Simulation summary

Mg3In2Sn2 (space group C2/m) by r2SCAN -> width of hyperbolic range 0.00 eV, mean interband ε2 from 800 to 2500 nm 31
Pd$_3$IrCa$_2$Sb$_4$ (space group P$\bar{4}$m2, #115) by r2SCAN -> width of hyperbolic range 0.00 eV, mean interband ε2 from 800 to 2500 nm 36
PdPt4Zn2 (space group R-3m) by r2SCAN -> width of hyperbolic range 0.00 eV, mean interband ε2 from 800 to 2500 nm 40
Au2GeTe (space group R-3m) by r2SCAN -> width of hyperbolic range 0.00 eV, mean interband ε2 from 800 to 2500 nm 49
Ba3ZnGa2 (space group Cmmm) by r2SCAN -> width of hyperbolic range 0.00 eV, mean interband ε2 from 800 to 2500 nm 33
AlCo$_2$Fe$_2$ (space group R$\bar{3}$m, #166) by r2SCAN -> width of hyperbolic range 0.00 eV, mean interband ε2 from 800 to 2500 nm 16
PtRh$_9$V$_2$ (space group P4/mmm, #123) by r2SCAN -> width of hyperbolic range 0.00 eV, mean interband ε2 from 800 to 2500 nm 101
In$_2$NiCa$_2$ (space group C2/m, #12) by r2SCAN -> width of hyperbolic range 0.00 eV, mean interband ε2 from 800 to 2500 nm 30